| Formula | System | Functional | Remark | Energetically favored charge state with E_F at the VBM of germanium [e] | Stable charge state with the Fermi level at the conduction band minimum of Ge [e] |
|---|---|---|---|---|---|
| H_i in the interfacial region of Al2O3 on Ge(001) | interface 2 (lower (001) face of Ge, against Al2O3), 6.8 Å into the Ge, coordinated by 2 Ge in charge state +1 and by 1 Ge in charge state -1 | DFT-HSE06 | one site in one model; shallow levels aren't counted | 1 | -1 |